Computed values

With r²SCAN on r²SCAN+rVV10 geometries, we obtain for the adsorbed product of the step SiH2Cl* → SiH2* + Cl* (earlier: SiH2Cl2 dissociates at its bond to Cl) on bare Ru(0001) (coverage 0.99 per nm²) (remark: two H had left the Si atom beforehand, which the equation doesn't show; the product may have lower forms) a work function with the adsorbate of 4.98 eV.
Calculations on atomic Cl on Si-precovered Rh(111) (15.9 Si/nm²) (1.01 nm² cell) with r²SCAN+rVV10//rev-vdW-DF2 (remark: the same calculation in rev-vdW-DF2 missed its lab check on clean surfaces; the slab's lower magnetic state isn't used) yield an adsorption energy (negative if bound) of -2.94 eV and a change in adsorption energy from the clean surface (positive if weaker) of 0.87 eV.
With rev-vdW-DF2, we obtain for the reaction Al(CH3)2ClI* → Al(CH3)2I* + Cl* on Al-terminated Al3Ti(110) (remark: a lower path, on which other bonds change too, may exist) a Al-Cl distance in the transition state (breaking bond) of 3.20 Å, a magnitude of the transition state's imaginary frequency (rigid slab) of 43 cm-1, a net Bader charge on the adsorbate in the transition state of -0.89 e and a zero-point correction to the forward barrier of -0.01 eV.
With HSE06 on r²SCAN geometries, we obtain for a Zn atom (bonded to 4 O; 3.55 Å from the defect) at interstitial H (charge +1; as a hydroxyl; nearest metals Zn at 2.4 Å, Zn at 2.6 Å, Zn at 2.9 Å, In at 2.9 Å and In at 3.4 Å) in a-In–Ga–Zn–O with cation ratio In:Ga:Zn = 1:1:2 (remark: such values missed their lab check; a learned potential made the glass) a quadrupole coupling C_Q of ⁶⁷Zn of 28.2 MHz.
With transition-state theory with Eckart tunneling on ωB97M-V//ωB97X-D3(BJ), we obtain for the gas-phase reaction Si(CH3)3(NHSi(CH3)3) + SiH(OSiH3)3 → SiH(CH3)3 + Si(CH3)3(NHSi(OSiH3)3) (second reactant: a molecular model of a hydride; surface modeled: silica) (remark: not checked against measurements) a log10 of the rate constant in cm³ molecule⁻¹ s⁻¹ (100 °C, high-pressure limit) of -36.2, a log10 of the rate constant in cm³ molecule⁻¹ s⁻¹ (200 °C, high-pressure limit) of -32.3, a log10 of the rate constant in cm³ molecule⁻¹ s⁻¹ (300 °C, high-pressure limit) of -29.8 and a log10 of the rate constant in cm³ molecule⁻¹ s⁻¹ (400 °C, high-pressure limit) of -27.9.
Calculations on polar Pca2₁ ZrO₂ containing Mg on 3.12% of cation sites together with compensating O-site vacancies on 1.56% of O sites ((111) film at +1% biaxial strain, one quasi-random Zr31MgO63 cell, lowest unconstrained path found for polarization reversal in 32 formula units) with DFT (PBEsol) (remark: not checked against measurements; its saddle is one of uniform reversal) yield a switching barrier of 22.8 meV per formula unit.
With r²SCAN+rVV10 on rescaled rev-vdW-DF2 geometries, we obtain for P in place of one Sc atom 2.6 Å below the Al/Sc-terminated Al3Sc(111) surface (P relaxes off the site) (remark: the same calculation in rev-vdW-DF2 missed its lab check on pure metals) a substitution energy (P taken from gaseous PH3 minus 3/2 H2, Sc returned to solid Sc) of 2.28 eV and a segregation energy (from the like site 4.9 Å deep, negative if this site is favored) of -0.62 eV.
With r2SCAN meta-GGA, we obtain for a nearest-neighbor C_Si–N_O pair in alpha-quartz silicon(IV) oxide in P3₂21 (charge -1, C1 symmetry, atom: the defect's N, with 1 C and 1 Si as neighbours) (remark: the structure may be metastable in r2SCAN) a bond angle C-N-Si of 140 degrees.
Calculations on the Hf_Cd defect in hawleyite (cadmium monosulfide) (with the pure elements as reservoirs) with HSE06 hybrid DFT (remark: a hybrid suits this metal reservoir poorly; not checked against measurements) yield a formation energy with Fermi level in mid gap of -2.21 eV, a most stable charge with Fermi level in mid gap of 2 e and a formation energy with Fermi level at valence band top (charge +2) of -4.32 eV.
Calculations on an interstitial Ni solute atom in organically modified silicate glass (SiCOH) with two methyl groups to every three Si (Fermi level at mid-gap) with r²SCAN+rVV10 on r²SCAN geometries (remark: not checked against measurements; the glass is a bond-switching model; a higher charge may be more stable) yield a most stable charge state of 1 e.
With ωB97M-V/C-PCM//B3LYP-D4 with no outer waters, we obtain for the reaction [VO₂(H₂O)₄]⁺ + C₂H₄O₂ ⇌ [VO₂(C₂H₄O₂)(H₂O)₃]⁺ + H₂O in aqueous solution (ligand, in any protonation state: acetate) (remark: not checked against measurements, and ωB97M-V/SMD's mean absolute error on binding constants is 8.1 log units) a log10 of the equilibrium constant at 25 °C of 0.0.
With HSE06 hybrid DFT, we obtain for an O atom (bonded to 2 Si at 1.59 to 1.79 Å with an angle of 134°; 2.3 Å from the defect's centre; 4.1 Å into the amorphous SiO2 from the interface) at interstitial H (charge -1; 5.2 Å into the amorphous SiO2 from the interface) in a stack of (001)-oriented monoclinic HfO₂ on amorphous SiO₂ (remark: one small model of the interface) an intrinsic-atomic-orbital (IAO) charge of O (ground state) of -0.94 e.
With PBE0-D3(BJ)//ωB97X-D3(BJ), we obtain for the gas-phase dissociative ionization e⁻ + LaCl2(NMe2) → LaCl(NMe2) + Cl⁺ + 2 e⁻ (remark: not checked against measurements) a thermochemical threshold energy at 0 K of 18.28 eV.
With r2SCAN meta-GGA, we obtain for an interstitial H atom close to the interface of HfO₂/SiO₂ with Si₀.₅Ge₀.₅(001) pseudomorphically strained to Si (6.7 Å into the Si0.5Ge0.5 from interface 1, the upper (001) face of Si0.5Ge0.5 against SiO2, bonded to 1 Ge + 1 Si at charge +1, bonded to 1 Si at charge -1) (remark: one site in one model; one charge is only metastable; the same calculation in HSE06 missed its lab check) a transition level above valence band of Si0.5Ge0.5 (0/-1) of -0.13 eV.
With rev-vdW-DF2, we obtain for the dissociation of adsorbed cyclo[CH(SiH₂)CHCHCHCH] into adsorbed Cp and SiH₂ on Si-terminated RhSi(011) (MnP structure, axes b < a < c) (remark: not checked against measurements) a reaction energy (each species adsorbed separately) of 0.61 eV.
With HSE06 hybrid DFT, we obtain for a Si dangling bond (backed by two O and one Si) with P in place of the Si near the interface of SiO2 on Si0.75Ge0.25(110) strained to Si (1.4 Å into the amorphous SiO2 from interface 1) (remark: one site in one model) a net spin moment (charge state 0) of 0.00 μB, a length of the P atom's shortest bond, to O (charge state 0) of 1.611 Å and an intrinsic atomic orbital (IAO) charge of the P atom (charge state 0) of 0.93 e.
Calculations on an O atom (bonded to 2 In and 2 Ga; to 2 In and 1 Ga without the defect; 3.21 Å from the defect) at an O vacancy (charge 0; the missing O was bonded to 2 In and 1 Ga; nearest metals Ga at 1.6 Å, In at 1.8 Å, In at 1.9 Å, In at 3.1 Å and Ga at 3.3 Å) in a-In–Ga–Zn–O with cation ratio In:Ga:Zn = 4:2:3 with r2SCAN meta-GGA (remark: such values missed their lab check; a learned potential made the glass) yield a quadrupole coupling C_Q of ¹⁷O of 1.75 MHz and a field-gradient asymmetry η of 0.71.
With ωB97X-D3(BJ), we obtain for gaseous FeMe⁻ (quintet, anion of: methyliron) a Fe-C distance of 2.070 Å.
Calculations on W3NiB3 in Cmcm (r2SCAN structure, axes a < b < c) with HSE06 hybrid DFT yield a mean Fermi velocity of 6.44 ×10⁵ m/s.
Calculations on the fragmentation of an isolated RhCl₂(OH) molecule into RhCl₂⁻ and OH upon electron attachment with CCSD(T)//ωB97X-D3(BJ) (remark: not checked against measurements; some of this molecule's thresholds have a large triples correction; a ground state's spin is unsure) yield a thermochemical threshold energy at 0 K of -1.08 eV.
With B2GP-PLYP-D3(BJ)//ωB97X-D3(BJ), we obtain for the gas-phase ion-pair formation e⁻ + P(OMe)2 → P(OMe)⁺ + OCH3⁻ + e⁻ (remark: not checked against measurements) a thermochemical threshold energy at 0 K of 9.93 eV.
Calculations on a free pair of neutral nickel and rubidium atoms (lowest electronic state found, relative to the separate atoms) with scalar-relativistic Hartree-Fock (remark: not checked against measurements) yield an interaction energy (0.25 Å apart) of 10548.0 eV, an interaction energy (0.3 Å apart) of 6940.8 eV, an interaction energy (0.35 Å apart) of 4591.5 eV, an interaction energy (0.4 Å apart) of 3176.6 eV, an interaction energy (0.45 Å apart) of 2288.8 eV and an interaction energy (0.5 Å apart) of 1671.7 eV.
Calculations on germanium (Ge) in Fd-3m (under a constant hydrostatic pressure of 4 GPa, in tension along [100], other stresses relaxed, stress and strain counted from the hydrostatic state) with r2SCAN meta-GGA yield a true tensile stress (at 15% tensile strain) of 16.1 GPa, a true tensile stress (at 17.5% tensile strain) of 17.7 GPa, a true tensile stress (at 20% tensile strain) of 19.1 GPa, a true tensile stress (at 22.5% tensile strain) of 20.2 GPa, a true tensile stress (at 25% tensile strain) of 20.6 GPa and a true tensile stress (at 27.5% tensile strain) of 20.0 GPa.
Calculations on an O atom (bonded to 2 Ga and 1 Zn; 2.88 Å from the defect) at an O vacancy (charge 0; the missing O was bonded to 2 Ga and 1 Zn; nearest metals Ga at 2.3 Å, Zn at 2.7 Å, Ga at 3.1 Å, Ga at 3.2 Å and Zn at 3.5 Å) in glassy InGaZnO₄ with r2SCAN meta-GGA (remark: not checked against measurements; a learned potential made the glass; includes a lasting rearrangement of the glass; with the core hole its sign may differ) yield an initial-state O 1s binding-energy shift (relative to its element's mean in the defect-free film) of 0.14 eV and an initial-state O 1s binding-energy shift (relative to the same atom without the defect) of 0.07 eV.
Calculations on an O atom (bonded to 2 Ga and 2 Zn; to 1 In, 2 Ga and 1 Zn without the defect; 1.84 Å from the defect) at an O vacancy holding one H (charge -1; as H on metal; the missing O was bonded to 1 In, 2 Ga and 1 Zn; nearest metals Zn at 1.5 Å, Ga at 1.8 Å, Ga at 2.1 Å, Zn at 2.6 Å and In at 3.6 Å) in a-In–Ga–Zn–O with cation ratio In:Ga:Zn = 2:3:1 with LAK on r²SCAN geometries (remark: such values missed their lab check; a learned potential made the glass; metals trap two of the electrons, and in HSE06 such forms are almost never as stable as charge +1) yield a quadrupole coupling C_Q of ¹⁷O of 2.58 MHz.
Calculations on the reaction [C4H9S]* + GaCl3 → Cl* + [C4H9S]GaCl2* at a full inhibitor layer of butanethiol (bound by BuSH → C4H9S* + ½ H2; 5.9 per nm²), less one molecule per cell, on bare Mo(110) slab (1.54 nm² cell, gas at 10 Pa) with transition-state theory on rev-vdW-DF2//r²SCAN+rVV10 (remark: not checked against measurements; from a constrained structure, not a true saddle; other bonds change too; the top may be a constrained point on the way into the layer; with estimated vibrations) yield a log10 of the net rate per site in s⁻¹, ignoring competing reactions (150 °C) of -3.9, a log10 of the net rate per site in s⁻¹, ignoring competing reactions (250 °C) of -3.2 and a log10 of the net rate per site in s⁻¹, ignoring competing reactions (350 °C) of -2.7.
Calculations on the reaction cyclo[C(CHCH3)CHCHCHCH]* → CH3CHC(CH)CHCHCH* on Si-terminated CoSi2(111) with harmonic transition-state theory on optB88-vdW//rev-vdW-DF2 (remark: the same calculation in rev-vdW-DF2 missed its lab check on barriers) yield a log10 of the forward rate constant in s⁻¹ (200 °C) of 2.4, a log10 of the forward rate constant in s⁻¹ (300 °C) of 4.2, a log10 of the forward rate constant in s⁻¹ (400 °C) of 5.4, a log10 of the backward rate constant in s⁻¹ (300 °C) of 6.4 and a log10 of the reaction probability per collision from the gas (300 °C) of -1.0.
With r²SCAN on r²SCAN+rVV10 geometries, we obtain for As-doped 2H-MoSe₂ (P63/mmc, 6.25% of Se sites substituted, 2.0×10²¹ cm⁻³) (bulk layered crystal, periodic array of neutral dopants, at the undoped r2SCAN+rVV10 lattice, no spin-orbit coupling) (remark: the same calculation in HSE06 missed its lab check; the sampled k-points may miss some valleys) an optical effective mass of the holes of 1.16 m_e and a unscreened plasma energy of 1.55 eV.
Calculations on the gas-phase dissociative ionization e⁻ + BMe2(NEtMe) → BMe(NEtMe)⁺ + CH3 + 2 e⁻ with CCSD(T)//ωB97X-D3(BJ) (remark: not checked against measurements) yield a thermochemical threshold energy at 0 K of 9.89 eV.
With B3LYP-D4/C-PCM, we obtain for the first intermediate in the aqueous cleavage of the Si-Si bond of SiH2(OH)-SiH2SiH3 (a cluster model of silicon) by HF (3 further explicit waters, etchant at 1 mol/L, associative path; at this point: adduct) a Si-Si distance (bond to the leaving group) of 2.359 Å, a Si-F distance (new bond) of 1.819 Å and an angle between the new bond and the bond to the leaving group of 89 degrees.
With PBEsol ΔSCF on r²SCAN+rVV10 geometries, we obtain for a C atom (bonded to H, O and C) of intact adsorbed MeCHO on Cu(111) (clean surface) (coverage 1.14 per nm²) (remark: not checked against measurements) a core-level C 1s binding-energy shift (relative to C bonded to H, O and C in gaseous MeCHO, after adding the adsorbate-free surface's work function) of -3.28 eV.
With ωB97M-V//PBE0-D3(BJ), we obtain for the gas-phase reaction Zr(SiMe3)(OMe)3 → Zr(OMe)3 + SiMe3 (remark: not checked against measurements) a bond dissociation enthalpy at 298 K of 246.6 kJ/mol, a Gibbs energy of reaction at 298 K and 1 bar of 196 kJ/mol, a Gibbs energy of reaction at 500 K and 1 bar of 159 kJ/mol and a Gibbs energy of reaction at 700 K and 1 bar of 122 kJ/mol.